DFT results

Task: estimate the HSE result for CrIrSe4 in P2/m.
Answer: calculated band gap 0.0 eV

Task: estimate the HSE result for SrHgO2 in R-3m.
Answer: calculated band gap 4.0 eV